Calculated properties

HSE06 run on intermetallic Pt4NiCu4, slab cut parallel to the (001) plane, ca. 7 Å thick, in the ordered crystal's own setting, outermost Cu sites occupied by Ag finished: work function = 4.84 eV
GGA-PBEsol run on SrNiAl2 in R3m, (11-20) surface, 8.4 Å film finished: work function = 3.54 eV
LDA run on (110)-oriented MnCu2Al Heusler alloy surface, slab thickness = 6.2 Å finished: work function = 4.70 eV
r²SCAN run on Au3InSb2 (gold indium antimonide) in I4/mmm, (001) face, slab thickness = 8.6 Å finished: work function = 4.62 eV
HSE12s run on TaSi2C3 in Cmc21, (110) surface, 14.8 Å film finished: work function = 3.40 eV
r²SCAN run on (010)-oriented CoAsS surface in Pmn21, slab thickness = 13.6 Å finished: work function = 4.65 eV
HSE06 run on (10-10)-oriented intermetallic Mg3La3Pd2In surface in P-62m, slab thickness = 6.5 Å finished: work function = 2.64 eV
TASK run on (10-10)-oriented intermetallic Hf6GaBi2 surface in P-62m, slab thickness = 19.7 Å finished: work function = 3.40 eV
r²SCAN run on (110)-oriented CsCl-type ScAg surface, slab thickness = 7.2 Å finished: work function = 3.59 eV
MVS run on (100)-oriented Hf2Nb3C2N3 surface in C2/m, slab thickness = 13.8 Å finished: work function = 4.68 eV
vdW-DF2 run on YAlSi2 (yttrium aluminum silicide) in P-3m1, (10-11) face, slab thickness = 13.5 Å finished: work function = 4.11 eV
GGA-PBEsol run on (110)-oriented intermetallic Nb3In surface in P4/mmm, slab thickness = 9.6 Å finished: work function = 4.70 eV